NH2 adsorbed on amorphous Ta2O5 with 4.7 OH per nm², coverage 0.79 per nm², intact by r2SCAN+rVV10 (remark: one small patch, and a learned potential made the glass; the surface is metastable, as it has a lower form; at best metastable, as a reacted form is lower in r2SCAN+rVV10) -> closest bonding distance of adsorbate N to surface Ta 2.28 Å, minimum H-bond length, adsorbate N-H···O (H···acceptor distance) 2.17 Å, largest N-H bond length change upon adsorption -0.006 Å